compound, space group, system, method, remark, result
Os, P6₃/mmc, "Mg diffusion by exchange with a vacancy, on the Os sublattice, in a pair with one Os vacancy", r2SCAN meta-GGA, -, Bader charge of Mg (in the lowest state) 1.61 e; magnetic moment of Mg (in the lowest state) 0 μB; relaxation volume (in the lowest state) -2.1 Å³; shortest Mg-Os distance (in the lowest state) 2.67 Å
IrO₂, P4₂/mnm, "Mg diffusion by exchange with a vacancy, on the Ir sublattice, in a pair with one Ir vacancy", r2SCAN meta-GGA, a structure wasn't relaxed in its final electronic state, Bader charge of Mg (at the transition state) 1.75 e; magnetic moment of Mg (at the transition state) 0.01 μB; relaxation volume (at the transition state) 3.7 Å³; shortest Mg-O distance (at the transition state) 1.92 Å